r²SCAN+rVV10 gives BiIn3Se6 (space group P21/m) a VB1–VB2 splitting of 0.11 eV.